Simulation summary

## HfZrO4 [Cmmm], interstitial Ta
DFT (r2SCAN) results
Ta–O nearest-neighbour bond length for charge +5: 1.93 Å
Ta–O nearest-neighbour bond length for charge +3: 2.02 Å
Ta–O nearest-neighbour bond length for charge +2: 2.11 Å
Ta–O nearest-neighbour bond length for charge +1: 2.16 Å
Ta–O nearest-neighbour bond length for charge 0: 2.18 Å
Ta–O nearest-neighbour bond length for charge -1: 2.18 Å